Within LDA, AlKSeTe (P222₁, No. 17) (remark: doubtful: it includes the strain energy of another functional's geometry) is found to have a formation energy per atom of -0.96 eV/atom. Within HSE06, In₅N₂P₂Sb (I4̄m2, No. 119) (remark: doubtful: it includes the strain energy of another functional's geometry) is found to have a formation energy per atom of 0.07 eV/atom. Within BEEF-vdW, Ag₅ZrSc₄ (P4/mmm, No. 123) is found to have a formation energy per atom of -0.16 eV/atom. HfY₄Ge₃O₁₄ (R3̄m, No. 166) was studied in SevenNet-0+D3(BJ) (machine-learned potential), where its formation energy per atom equals -2.96 eV/atom. Within r2SCAN, LiAg₉ (Pmmm, No. 47) is found to have a formation energy per atom of -0.03 eV/atom. Within PET-OMat-S (machine-learned potential), NiRh₆Mg (C2/m, No. 12) is found to have a formation energy per atom of -0.09 eV/atom. AlAgYLa (P4mm, No. 99) was studied in AM05 (remark: doubtful: it includes the strain energy of another functional's geometry), where its formation energy per atom equals -0.33 eV/atom. Within MS1, AgGaSe2 (Aem2) (remark: doubtful: it includes the strain energy of another functional's geometry) is found to have a formation energy per atom of -0.38 eV/atom. In the lab, AgGaSe2 (I-42d) shows a formation enthalpy of -239.4 kJ/mol (298 K, EMF).